Simulation summary

At the PBEsol level, Ba1 Ni1 O3 in P6₃mc, #186 (+2.4% [11̄00] uniaxial strain, lateral dimensions fixed) (remark: doubtful) shows a n_∞ (orientational average) of 2.493.
According to r2SCAN+SOC, In3 Pd2 in P3̄m1, #164 (-2.4% [0001] uniaxial strain) has a volume of 19.8 Å^3/atom.
At the SevenNet-0 (machine-learned potential) level, C2 Cd1 Si1 Zr4 in P6̄m2, #187 (remark: without LO-TO splitting) shows a highest Γ-point phonon frequency of 482 cm^-1.
At the HSE06 level, Al1 N6 Y5 in Cmmm, #65 (in the unit cell of Sc₅AlN₆) (remark: without LO-TO splitting) shows a highest Γ-point phonon frequency of 757 cm^-1.
According to SevenNet-0 (machine-learned potential), Al1 F6 Y1 in Fm3̄m, #225 has a Hill shear modulus of 42.18 GPa, a Young's modulus (Voigt–Reuss–Hill average) of 110.0 GPa, an elastic stiffness constant C11 of 231.7 GPa, an elastic stiffness constant C12 of 24.87 GPa, an elastic stiffness constant C44 of 20.77 GPa and a ν_H of 0.304.
At the PBEsol level, La2NiGa in Amm2 (remark: without LO-TO splitting) shows a highest Γ-point phonon frequency of 226 cm^-1.
At the HSE06+D3(BJ) level, Bi2 Se2 Te1 in C2/m, #12 (remark: doubtful: it includes the strain energy of another functional's geometry) shows an alloy formation enthalpy from the R3̄m parent compounds Bi₂Te₃ and Bi₂Se₃ of -3.885 meV per atom.
At the LDA level, beta-RuP₄ shows a calculated bandgap energy of 1.06 eV. As measured, it has a band gap of 0.64 eV (h, triclinic, powder, 400 to 550 K, thermal gap, twice the resistivity activation energy, resistivity vs temperature).
At the PET-MAD-S 1.6 (machine-learned potential) level, Cd1 Hg3 Te4 in R3m, #160 (under 0.5 GPa) shows a volume of 35.0 Å^3/atom.
At the PBEsol level, MgYAu2Zn2 in P-3m1 (remark: without LO-TO splitting) shows a highest Γ-point phonon frequency of 250 cm^-1.
According to r2SCAN-L, S1 Se1 Zn2 in I4̄2d, #122 (-0.5% equibiaxial strain in (110)) has a volume of 21.1 Å^3/atom.
According to LDA (VWN), As1 B1 Ga1 N1 in P6̄m2, #187 (remark: doubtful: the gap is so narrow that the bands may be inverted) has a reciprocal of the direction-averaged inverse hole effective mass of 0.170 m₀.
At the PBEsol level, Ag1 Mg1 Pt1 Sc1 in F4̄3m, #216 shows an incompressibility of 113 GPa.
At the PBEsol level, Ba1 Bi1 I1 O2 in I4mm, #107 shows a static dielectric constant of 23.8.
According to r2SCAN, B2 Li2 S1 Se1 Te2 in C2, #5 has a static dielectric constant of 8.8.
At the HSE06 level, Be1 S4 Te1 Zn4 in R3m, #160 shows a calculated bandgap energy of 1.25 eV.
According to PBEsol, CuAgZnTiS4 in I-4 has an incompressibility of 80 GPa.
According to LDA, Bi1 Co1 in P6₃/mmc, #194 (in the unit cell of CoSb) has a softest optical mode frequency at q = 0 (negative if unstable) of 137.3 cm^-1.
At the PET-OMat-S (machine-learned potential) level, Mo1 Si8 W2 Zr1 in Pmmm, #47 shows a Hill shear modulus of 136.9 GPa, a Young's modulus (Voigt–Reuss–Hill average) of 327.6 GPa, a ν_H of 0.197, a longitudinal wave velocity of the polycrystalline aggregate of 6.933 km/s, an isotropic aggregate V_S of 4.260 km/s and a Debye characteristic temperature from elastic data of 576.6 K.
According to HISS, LaZn2HgSi in I4mm has a calculated bandgap energy of 0.00 eV.
At the TM level, As2 Pd2 Sr1 in Fmmm, #69 shows a calculated bandgap energy of 0.00 eV. In the lab, As2 Pd2 Sr1 (ThCr2Si2 type, collapsed tetragonal, I4/mmm) shows a band gap of 0 eV (a metal, no gap).
According to PBEsol, Hg1 S5 Zn4 in R3m, #160 has an incompressibility of 74 GPa.
At the r2SCAN level, WC-type ZrTe ((101̄0) in-plane biaxial strain of +2.4%, no out-of-plane cell relaxation) shows a mean distance to the closest neighbouring atom of 2.969 Å, a min. Te–1NN distance of 2.969 Å and a longest Te bond length in the first coordination shell of 2.983 Å.
According to HSE06, Co5NiAl2 in I4/mmm has a net magnetization of 1.05 μB/atom.